Computed values

Formula	Symmetry	System	Functional	Remark	Result
Hg₂NaKBr₆	R3̄, rhombohedral	neutral Br monovacancy (V_Br), 40-atom host supercell	LDA	-	net magnetic moment of the simulation cell (spin only) 0.948 Bohr magnetons; maximum atom-resolved spin moment 0.266 Bohr magnetons
CrZrB	P4/nmm, tetragonal	neutral Zr monovacancy (V_Zr), 24-atom host supercell	HSE06	doubtful	net magnetic moment of the simulation cell (spin only) 1.832 Bohr magnetons
iron thioindate	I4̄2m, tetragonal	neutral S self-interstitial (Sᵢ), 35-atom host supercell	PBE0-1/3	-	net magnetic moment of the simulation cell (spin only) 20 Bohr magnetons; maximum atom-resolved spin moment 3.571 Bohr magnetons
barium fluorosilicate	Fm3̄m, cubic	neutral F monovacancy (V_F), 32-atom host supercell	PBEsol	-	net magnetic moment of the simulation cell (spin only) 1 Bohr magnetons; maximum atom-resolved spin moment 0.118 Bohr magnetons
cadmium indate	I4₁/amd, tetragonal	Pt at the In position (Pt_In), 1 of 8 replaced	HLE16	doubtful: the moment doesn't fit the electron count, so bands are partly filled on this k-mesh	net magnetic moment of the simulation cell (spin only) 0.889 Bohr magnetons; maximum atom-resolved spin moment 0.413 Bohr magnetons
AlRuBa₂O₆	R3̄m, rhombohedral	neutral Al monovacancy (V_Al) (site 2 of 2), 40-atom host supercell	PBEsol	not the ground state; doubtful: the moment doesn't fit the electron count, so bands are partly filled on this k-mesh	net magnetic moment of the simulation cell (spin only) 7.125 Bohr magnetons; maximum atom-resolved spin moment 1.478 Bohr magnetons
PtSnTi₂S₈	P3m1, trigonal	neutral Ti monovacancy (V_Ti) (site 1 of 2), 36-atom host supercell	TASK	doubtful: the moment doesn't fit the electron count, so bands are partly filled on this k-mesh	net magnetic moment of the simulation cell (spin only) 2.875 Bohr magnetons; maximum atom-resolved spin moment 0.391 Bohr magnetons
Ir₃Cr	Pm3̄m, cubic	Ge at the Cr position (Ge_Cr), 1 of 8 replaced	r²SCAN	doubtful	net magnetic moment of the simulation cell (spin only) 9.074 Bohr magnetons
Zr4TiCrN6	P3m1	B substituting for N (site 3 of 6), 1 in 24	HSE06	-	net magnetic moment of the simulation cell (spin only) 9.777 Bohr magnetons; maximum atom-resolved spin moment 2.344 Bohr magnetons
1T-platinum(IV) sulfide	P3̄m1, trigonal	Fe at the Pt position (Fe_Pt), doped with 16.7% iron	r2SCAN+rVV10	doubtful: the moment doesn't fit the electron count, so bands are partly filled on this k-mesh	net magnetic moment of the simulation cell (spin only) 1.559 Bohr magnetons; maximum atom-resolved spin moment 1.582 Bohr magnetons
TaBiBa₂O₆	C2/m, monoclinic	Ge at the Ta position (Ge_Ta), 1 of 4 replaced	B3LYP	doubtful	net magnetic moment of the simulation cell (spin only) 1 Bohr magnetons
AlCa₃Na₃Sb₄	P6₃mc, hexagonal	neutral Na monovacancy (V_Na), 44-atom host supercell	DD-RSH-CAM	doubtful	net magnetic moment of the simulation cell (spin only) 1 Bohr magnetons